{"compound": "Ni2BiAs", "space_group": "Pbcm", "method": "r2SCAN", "CIE 1976 lightness": 80, "a* value": 3, "b* coordinate in CIELAB colour space": 9, "CIELAB chroma C*": 9}
{"compound": "BaPt2Si2", "space_group": "Fddd", "method": "r2SCAN", "CIE 1976 lightness": 79, "a* value": -1, "b* coordinate in CIELAB colour space": 11, "CIELAB chroma C*": 11}
{"compound": "La2Rh4ZnSn3", "space_group": "P-4m2", "method": "r2SCAN", "CIE 1976 lightness": 78, "a* value": 0.00, "b* coordinate in CIELAB colour space": 0.00, "CIELAB chroma C*": 0.00}
{"compound": "Zr2NiAl3", "space_group": "R-3m", "method": "r2SCAN", "CIE 1976 lightness": 75, "a* value": 4, "b* coordinate in CIELAB colour space": 0.00, "CIELAB chroma C*": 4}
{"compound": "Pd8AlBi2", "space_group": "C2/m", "method": "r2SCAN", "CIE 1976 lightness": 82, "a* value": 0.00, "b* coordinate in CIELAB colour space": 5, "CIELAB chroma C*": 5}
{"compound": "Pt2SnSe3", "space_group": "P-3m1", "method": "r2SCAN", "CIE 1976 lightness": 75, "a* value": 1, "b* coordinate in CIELAB colour space": 0.00, "CIELAB chroma C*": 1}
{"compound": "CmCr2B6", "space_group": "Immm", "method": "r2SCAN", "CIE 1976 lightness": 74, "a* value": 1, "b* coordinate in CIELAB colour space": 2, "CIELAB chroma C*": 2}
{"compound": "Zr2AgZn", "space_group": "P4mm", "method": "r2SCAN", "CIE 1976 lightness": 82, "a* value": 1, "b* coordinate in CIELAB colour space": -2, "CIELAB chroma C*": 2}
{"compound": "TiPdCuAl", "space_group": "F-43m", "method": "r2SCAN", "CIE 1976 lightness": 71, "a* value": 5, "b* coordinate in CIELAB colour space": 3, "CIELAB chroma C*": 6}
{"compound": "ScNi2Al5", "space_group": "Immm", "method": "r2SCAN", "CIE 1976 lightness": 83, "a* value": -1, "b* coordinate in CIELAB colour space": 5, "CIELAB chroma C*": 5}
{"compound": "Ta2RhPt", "space_group": "I4/mmm", "method": "r2SCAN", "CIE 1976 lightness": 81, "a* value": -4, "b* coordinate in CIELAB colour space": 3, "CIELAB chroma C*": 5}
{"compound": "CoRh2Pt", "space_group": "P4/mmm", "method": "r2SCAN", "CIE 1976 lightness": 89, "a* value": 1, "b* coordinate in CIELAB colour space": 1, "CIELAB chroma C*": 1}
{"compound": "TmIrGe", "space_group": "Pnma", "method": "r2SCAN", "CIE 1976 lightness": 71, "a* value": -1, "b* coordinate in CIELAB colour space": 0.00, "CIELAB chroma C*": 1}
{"compound": "HfTi2Mo", "space_group": "P4/mmm", "method": "r2SCAN", "CIE 1976 lightness": 79, "a* value": 1, "b* coordinate in CIELAB colour space": 2, "CIELAB chroma C*": 2}
{"compound": "CuAu4Zn2Sn", "space_group": "R-3m", "method": "r2SCAN", "CIE 1976 lightness": 91, "a* value": 3, "b* coordinate in CIELAB colour space": 5, "CIELAB chroma C*": 6}
{"compound": "Ti4IrC2", "space_group": "Cmcm", "method": "r2SCAN", "CIE 1976 lightness": 76, "a* value": 2, "b* coordinate in CIELAB colour space": 0.00, "CIELAB chroma C*": 2}
{"compound": "Y2RuIrAl", "space_group": "Imm2", "method": "r2SCAN", "CIE 1976 lightness": 74, "a* value": 5, "b* coordinate in CIELAB colour space": 0.00, "CIELAB chroma C*": 5}
{"compound": "La2Au3Al4Si", "space_group": "P-4m2", "method": "r2SCAN", "CIE 1976 lightness": 78, "a* value": -2, "b* coordinate in CIELAB colour space": 0.00, "CIELAB chroma C*": 2}
{"compound": "Ta6Rh5Pd", "space_group": "Immm", "method": "r2SCAN", "CIE 1976 lightness": 82, "a* value": -3, "b* coordinate in CIELAB colour space": 3, "CIELAB chroma C*": 4}
{"compound": "MgIn4GeSe8", "space_group": "R3m", "method": "r2SCAN+rVV10", "CIE 1976 lightness": 62, "a* value": -1, "b* coordinate in CIELAB colour space": 2, "CIELAB chroma C*": 2}
{"compound": "AgZn6Al", "space_group": "P4/mmm", "method": "r2SCAN", "CIE 1976 lightness": 95, "a* value": -1, "b* coordinate in CIELAB colour space": 9, "CIELAB chroma C*": 9}
{"compound": "Sr3AuAl3Ge2", "space_group": "P-62m", "method": "r2SCAN", "CIE 1976 lightness": 81, "a* value": -2, "b* coordinate in CIELAB colour space": 5, "CIELAB chroma C*": 6}
{"compound": "ZrCu3", "space_group": "Pmmn", "method": "r2SCAN", "CIE 1976 lightness": 76, "a* value": 3, "b* coordinate in CIELAB colour space": -2, "CIELAB chroma C*": 3}
{"compound": "Sc4SnBiN2", "space_group": "P-6m2", "method": "r2SCAN", "CIE 1976 lightness": 78, "a* value": -1, "b* coordinate in CIELAB colour space": 7, "CIELAB chroma C*": 7}